compound  system  functional  remark  result
BH2Br* dissociation to BHBr* + H* at the (110) surface of tungsten  -  RPBE//rev-vdW-DF2  -  activation barrier from the adsorbed reactant 0.45 eV; energy of the transition state relative to the gas-phase reactant -1.86 eV
CH2N(ads) → CH2(ads) + N(ads) on Ni-terminated δ-Ni2Si(100) (axes b < a < c)  -  rev-vdW-DF2  this method missed its lab check  activation barrier from the adsorbed reactant 1.39 eV
dissociation of adsorbed HCN into adsorbed CN and H on Al(CH3)-precovered Al/Ni-terminated NiAl(110) (7.5 Al(CH3)/nm²)  0.94 nm² cell  optB88-vdW//rev-vdW-DF2  the same calculation in rev-vdW-DF2 missed its lab check on clean surfaces' barriers; an adsorbed state may be short-lived; the barrier may be too high, as the path starts above the reactants' lowest state; the saddle has no imaginary mode on a rigid slab; the layer rearranges into a higher form than its reference, and a lower one may exist  activation barrier from the adsorbed reactant 2.06 eV
dissociation of adsorbed SiI2N(C(CH3)(NCH(CH3)2))(CH(CH3)2) into adsorbed iPr-amd and adsorbed SiI2 on Co/Si-terminated CoSi(100)  iPr-amd: N,N'-diisopropylacetamidinate  r2SCAN+rVV10//rev-vdW-DF2  the same calculation in rev-vdW-DF2 missed its lab check; the barrier may be too low, as DFT didn't follow the whole path; the slab's lower magnetic state isn't used  activation barrier from the adsorbed reactant 0.40 eV
CH3C(CH)OH* dissociation to CH2C(CH)OH* + H* at the (0001) surface of ruthenium  -  optB88-vdW//rev-vdW-DF2  the same calculation in rev-vdW-DF2 missed its lab check  activation barrier from the adsorbed reactant 0.76 eV
H elimination from adsorbed cyclo[CH2CH2CH2CH2CH2] to adsorbed cyclo[CH2CH2CH2CH2CH] plus adsorbed H on the Si-terminated NiSi2(111) surface  -  RPBE//rev-vdW-DF2  the reactant is unbound in this method, so this means little  activation barrier from the adsorbed reactant 1.69 eV
forward step Ni(CH3N(CH3)CHCH(CH3)O)* → Ni* + CH3N(CH3)CHCH(CH3)O* on the mixed Ni/Si-terminated NiSi(111) surface  -  rev-vdW-DF2  this method missed its lab check  activation barrier from the adsorbed reactant 0.75 eV
reaction Si2* → 2 Si* on Si-terminated CoSi2(111)  -  RPBE//rev-vdW-DF2  -  activation barrier from the adsorbed reactant 0.25 eV
reaction Al(EtCp)I2* → AlI2* + (EtCp)* on Al/Co-terminated CoAl(110)  -  rev-vdW-DF2  this method missed its lab check; a bond is so stretched that an adsorbate may be little more than its pieces; the program warned about an electronic state; the barrier may be far too high, as the path may not begin at the reactant's lowest pose  activation barrier from the adsorbed reactant 1.33 eV
*CHNH → *CNH + *H on Mo5Si3(110) (Si-terminated)  -  optB88-vdW//rev-vdW-DF2  the same calculation in rev-vdW-DF2 missed its lab check; the barrier may be too low, as DFT didn't follow the whole path; a much lower path may exist  activation barrier from the adsorbed reactant 1.24 eV
reaction RhCp(CO)2* → Rh(cyclo[CCHCHCHCH])(CO)2* + H* on Rh(111) precovered with 3.8 NH per nm²  1.57 nm² cell  RPBE//rev-vdW-DF2  -  activation barrier from the adsorbed reactant 0.98 eV; energy of the transition state relative to the gas-phase reactant 0.03 eV; energy of the transition state less that on the clean surface, both relative to the gas 0.28 eV
*CH3C(CH2)C(CH2)CH2 → *CH3C(CH)C(CH2)CH2 + *H on RuAl(100) (Al-terminated)  -  RPBE//rev-vdW-DF2  -  activation barrier from the adsorbed reactant 1.39 eV